Computed values

At the r2SCAN level, Cd substituting for In (next to 3 As and 1 P) in In2Ga3PAs4 (Cm) (1 in 6) shows a lattice constant a of 13.66 Å, a lattice constant b of 4.065 Å, a lattice constant c of 10.03 Å, a mean distance from the doped site to its 4 nearest neighbours of 2.592 Å and a change in volume per atom of -0.299 %.

At the r2SCAN level, the CrB-type yttrium monosilicide (001) surface (22.8 Å thick film) shows a density of states within about 0.2 eV of the Fermi level of 0.514 states/eV per atom.

According to r2SCAN, the tetragonal Al1 Au3 Mn2 (110) surface (P4mm) (9.5 Å thick film) has a work function of 4.6 eV.

At the SevenNet-0 (machine-learned potential) level, the tetragonal Se4 V5 (110) surface (I4/m) (19.5 Å thick film) shows a surface energy of 0.2 J/m².

According to r2SCAN, AlIn5P2As3Sb (Pm) has a formation energy of -0.4 eV per atom.

At the PBEsol level, the tetragonal Fe4 Hf5 Nb1 (110) surface (P4/mmm) (6.6 Å thick film) shows a calculated band gap of 0.0 eV.

At the r2SCAN level, a neutral Sb interstitial in Y5ScSb6 (C2/m) (36-atom cell) shows a largest shift of a host atom of 0.864 Å.

At the PBEsol level, the tetragonal Li1 N2 U1 (001) surface (I4₁/amd) (8.3 Å thick film) shows a work function of 1.9 eV.

According to PBEsol, Y at the Nb position in B-diniobium pentoxide (1 out of 8) has a substitution energy of 3.0 eV.

According to r2SCAN, TiInAl2N4 (Pm) has a density of states within about 0.4 eV of the Fermi level of 0.290 states/eV per atom, a spin polarisation near the Fermi level of 51.27 %, a largest spin moment on one atom of 0.640 μB and an energy of mixing from TiAlN2 and InAlN2 in the P3m1 structure of 42.39 meV/atom.

According to r2SCAN, orthorhombic Au1 Cu1 Sn8 (C222) has a formation energy of 0.1 eV per atom.

At the PBEsol level, monoclinic Na₂H₆N₄C₄O₅F (Cm) (middle one of the dopant pairs) (remark: doubtful: the reference from which the result counts may be unsound) shows an interaction energy of the pair (negative for attraction) of -0.754 eV.

At the PBEsol level, Rh4Cu (I4/m) shows a density of states within about 0.2 eV of the Fermi level of 1.150 states/eV per atom, a shear modulus (Hill average) of 131.7 GPa, a Young's modulus (Hill average) of 339.4 GPa, an elastic constant C11 of 410.6 GPa, an elastic constant C12 of 185.7 GPa and an elastic constant C13 of 204.8 GPa.

According to OFR2, a neutral vacancy on the Pt sublattice (site 2 of 4) in tetragonal Ca2 P3 Pt7 Sc1 (I4̄m2) (supercell size: 26 atoms) has a density of states within about 0.4 eV of the Fermi level of 0.349 states/eV per atom.

At the r2SCAN level, cubic Mn8 N1 (Fm3̄m) (remark: doubtful) shows a net magnetic moment of 0.3 μB per atom.

At the HSE12 level, the triclinic Ba1 I4 (010) surface (P1̄) (15.7 Å thick film) shows a calculated band gap of 2.6 eV.

At the PBEsol+DMFT level, the tetragonal Mo1 Pt1 (101) surface (P4/mmm) (4.5 Å thick film) shows a largest lasting moment of a d shell in the paramagnet of 0.208 μB, a largest instantaneous moment of a d shell of 1.824 μB and a mass enhancement of the quasiparticles of 1.132.

At the HSE06 level, trigonal C1 N4 Nb1 W4 (P3m1) shows a density of states within about 0.4 eV of the Fermi level of 0.323 states/eV per atom.

According to MS0, C15 terbium dialuminide has a density of states within about 0.4 eV of the Fermi level of 0.803 states/eV per atom, a spin polarisation near the Fermi level of -47.57 % and a largest spin moment on one atom of 5.979 μB.

According to PET-MAD-S 1.6 (machine-learned potential), the (110) surface of Zr4NbZn5 (P4/mmm) (7.1 Å film) has a surface energy of 1.9 J/m².

According to HISS+SOC, a neutral Si-on-Mo antisite in W2MoSiC4 (P3m1) (32-atom cell) has a density of states within about 0.4 eV of the Fermi level of 0.346 states/eV per atom.

According to HSE06, SnGe2SiSe7S (P1) has an elastic Debye temperature of 182.2 K.

At the HSE06 level, tetragonal Ba2 Cu1 N2 (I4/mmm) shows a density of states within about 0.4 eV of the Fermi level of 0.508 states/eV per atom.

According to PBEsol, a neutral vacancy on the S sublattice (site 1 of 2) in a sheet of S1 Sb2 Se1 Te1 (supercell size: 20 atoms) has an ionization potential of 4.4 eV.